Calculated properties

HSE06 gives a neutral In-on-Te antisite (site 3 of 5) in a sheet of InSb5Se4Te5 (30-atom cell, from the pure elements) (remark: doubtful: it includes the strain energy of another functional's geometry) a formation energy of 1.48 eV.

PET-OMat-S+D3(BJ) (machine-learned potential) gives a (11-20) slab of rhombohedral Cd4ZnSe2Te3 in R3m (film 8.8 angstroms in thickness) an E_surf of 0.37 J/m².

GW (G0W0 from r2SCAN) gives Br substituting for O (BrO) in ilmenite-type MgTiO3 (1 out of 24) a theoretical maximum bandgap in the neighbourhood of the Fermi energy of 3.280 eV and a theoretical energy gap between occupied and unoccupied states of 2.134 eV. As measured, undoped MgTiO3 (R-3) has a band gap of 3.7 eV (298 K).

r2SCAN predicts that Se substituting for N (SeN) (site 1 of 3) in triclinic ScHf5N5 in P-1 (1 out of 15) has a unit-cell parameter a of 4.584 Å, a lattice constant b of 5.626 Å, a lattice constant c of 6.428 Å, a doped-site bond distance d_avg, averaged over the 6 nearest neighbours of 2.500 Å and a volumetric strain based on volume per atom of 4.071 %.

PBEsol gives a (110) slab of cubic RuPdGa2 in Fm-3m (film 4.3 angstroms in thickness) a N(E) within ~0.2 eV of E_F of 0.590 states/eV per atom.

r2SCAN0 gives a neutral As vacancy (VAs) (site 3 of 5) in monoclinic In2Ga4PAs5 in Cm (supercell size: 36 atoms) a theoretical energy gap between occupied and unoccupied states of 0.000 eV.

r2SCAN gives Pb substituting for Ba (PbBa) (site 2 of 3) in tetragonal Ba5Hf4S13 in I4/mmm (1 out of 10) (remark: doubtful: the result may have an error that comes from the set-up or the analysis) a doped-site bond distance d_avg, averaged over the 12 nearest neighbours of 3.512 Å.

SCAN+rVV10 gives a neutral Pt vacancy (VPt) (site 1 of 4) in tetragonal Ta2Pt9Ag in P4/mmm (supercell size: 24 atoms) a N(E) within ~0.4 eV of E_F of 0.448 states/eV per atom.